Calculated properties

LDA run on MgLaGe2 in P4/mmm finished: theoretical electronic band gap = 0.00 eV
HSE06 run on ordered Zn0.25Cd0.75Se in Amm2 finished: theoretical electronic band gap = 1.75 eV
MS-PBEl run on Zr-In compound Zr3In in Pm-3n finished: theoretical electronic band gap = 0.00 eV
r2SCAN0 run on AgBSe2 in Cc, at 4 GPa finished: theoretical electronic band gap = 2.15 eV
HSE03 run on fluorite-type SrCl2 in Fm-3m, -2.4% biaxial strain in the (111) plane finished: theoretical electronic band gap = 6.42 eV; vs observed: unstrained SrCl2 (Fm-3m): band gap = 7.5 eV
r2SCAN run on Lu4S4TeSe in C2/m finished: theoretical electronic band gap = 2.09 eV
HSE06 run on Ti-Re-Ni compound Ti3ReNi2 in P4/mmm, +3% uniaxial strain along [100], other dimensions held finished: theoretical electronic band gap = 0.00 eV
r2SCAN run on In2GaP3 in I-4m2, at 4 GPa finished: theoretical electronic band gap = 1.49 eV
optB88-vdW run on MoSn2S6 (molybdenum tin sulfide) in R-3 finished: theoretical electronic band gap = 0.00 eV
HSE06 run on ordered Sn0.5Ge0.5O2 in P2/c finished: theoretical electronic band gap = 3.55 eV
GW (G0W0 from HSE06) run on LiCuIn2Te4 (lithium copper indium telluride) in I-42m finished: theoretical electronic band gap = 1.32 eV
HISS run on Ga4Al3N7 (gallium aluminum nitride) in R3m, on the lattice of Sc4Al3N7 finished: theoretical electronic band gap = 2.83 eV